DFT results

formula; symmetry; case; functional; remark; ⁶⁹Ga isotropic hyperfine coupling [MHz]; ⁶⁹Ga anisotropic hyperfine parameter b (A∥ = a + 2b) [MHz]
GaN; -; point defect F_i, charge 0, spin 1/2, about Cs symmetry, nucleus: Ga with 1 F at 1.87 Å and 3 N at 1.90 to 1.92 Å, 3.03 Å from the atom with the most spin; DD-PBE0 on HSE06 geometries; "this charge is never the stable one; the isotropic part lacks core polarization"; -4.67; 0.25
beta-Ga2O3; -; point defect Cr_Ga, charge +1, spin 1, on the Ga site with 6 O at a mean 2.00 Å, about Cs symmetry, nucleus: Ga with 4 O at 1.83 to 1.86 Å, 3.33 Å from the atom with the most spin, mean of 2 alike; HSE; the isotropic part lacks core polarization; 17.6; 1.27
InGaZnO4; P2/m, no. 10; Sn_In–V_In center, Ga and Zn ordered in rows, charge -1, spin 1/2, on the In site with 6 O at a mean 2.19 Å and the In site with 6 O at a mean 2.19 Å, about C1 symmetry, nucleus: Ga with 5 O at 1.87 to 2.16 Å, 4.8 Å from the atom with the most spin; PBEsol on HSE06 geometries; the isotropic part lacks core polarization; -9.29; 0.40
GaAs; -; point defect Ga_As, charge +1, spin 3/2, about Td symmetry, nucleus: Ga with 3 As at 2.44 Å and 1 Ga at 2.56 Å, 2.56 Å from the atom with the most spin, mean of 4 alike; PBEsol on HSE06 geometries; "the ground state is unsure; the isotropic part lacks core polarization"; 67.0; 16.4